Computed values

transition-state theory on optB88-vdW//r2SCAN+rVV10 run on bare (100) face of TiN, reaction Mo(CO)6 → Mo(CO)5* + CO* at a full inhibitor layer of butylphosphonic acid (bound by BuPO3H2 → PC4H10O3* + ½ H2; 5.6 per nm²), less one molecule per cell,, 1.78 nm² supercell, gas pressure 10 Pa (remark: not checked against measurements; a surface atom is drawn up, over an unknown barrier; from a constrained structure, not a true saddle; its electronic state is in doubt; the final products' energy is unknown; with estimated vibrations) finished: log10 of the net rate per site in s⁻¹, ignoring competing reactions (150 °C) = -65.5, log10 of the net rate per site in s⁻¹, ignoring competing reactions (250 °C) = -53.3, log10 of the net rate per site in s⁻¹, ignoring competing reactions (350 °C) = -45.1
transition-state theory on r2SCAN+rVV10 run on amorphous HfO2 with 6.7×10¹⁴ OH/cm², reaction Hf(NMe2)4 → HfC8H24N4(H)* (in which the surface's O-H bond parts, with what it took from the surface in brackets; Hf(NMe2)4 = tetrakis(dimethylamido)hafnium) at a full inhibitor layer of pinacolborane (bound by HBpin + H* → BC6H12O2* + H2; 3.3 per nm²), less one molecule per cell,, 1.19 nm² supercell, gas pressure 10 Pa (remark: not checked against measurements; one patch of a glass that a learned potential made; with estimated vibrations) finished: log10 of the prefactor of the reaction from the adsorbed state in s⁻¹ (250 °C) = 9.9
rev-vdW-DF2//r2SCAN+rVV10 run on clean (111) facet of Cu, inhibitor layer of CF3C2H4SH (bound by CF3C2H4SH → C3H4SF3* + ½ H2), 1.48 nm² supercell (remark: r2SCAN+rVV10 missed its lab check on layers' densities and losses) finished: saturation coverage (until sites run out or further molecules gain over 0.9 eV less than the first) = 6.1 molecules per nm²
optB88-vdW//r2SCAN+rVV10 run on bare W(110), reaction Hf(NMe2)4 → C8H23HfN4* + H* (by C-H scission; Hf(NMe2)4 = tetrakis(dimethylamido)hafnium) at a full inhibitor layer of acetone (bound by acetone → C3H5O* + ½ H2; 4.7 per nm²), 1.48 nm² cell (remark: not checked against measurements; an unconfirmed saddle) finished: transition-state energy (relative to the separated reactants) = 1.03 eV, activation barrier (from the adsorbed state) = 1.98 eV, shift of the transition-state energy by the inhibitor (inhibited less uninhibited surface, each at its best site) = 3.95 eV
rev-vdW-DF2//r2SCAN+rVV10 run on Ru(0001), with a quarter layer of O in hcp hollows (2×2), HfCl4 adsorbed on a full inhibitor layer of (dimethylamino)trimethylsilane (bound by SiMe3(NMe2) → SiC3H9* + C2H6N*; 1.1 per nm²), 1.76 nm² cell (remark: not checked against measurements; the inhibitors move aside, over an unknown barrier) finished: molecular adsorption energy (negative if bound) = -1.80 eV
transition-state theory on ωB97M-V//r2SCAN+rVV10 run on SiOCH, modeled as methylated amorphous SiO2 with 2.8 Si-CH3 and 1.4 OH per nm², reaction O-H* + Ni(dmap)2 → O-Ni(dmap)* + Hdmap (Ni(dmap)2 = bis(1-dimethylamino-2-propoxo)nickel) at a full inhibitor layer of (dimethylamino)trimethylsilane (bound by SiMe3(NMe2) + H* → SiC3H9* + C2H7N; 0.7 per nm²), 1.45 nm² supercell, gas pressure 10 Pa (remark: not checked against measurements; an unconfirmed saddle; one patch of a glass that a learned potential made; the slab may have a lower form; with estimated vibrations) finished: log10 of the net rate per site in s⁻¹, ignoring competing reactions (150 °C) = -1.4, log10 of the net rate per site in s⁻¹, ignoring competing reactions (250 °C) = 0.0, log10 of the net rate per site in s⁻¹, ignoring competing reactions (350 °C) = 0.9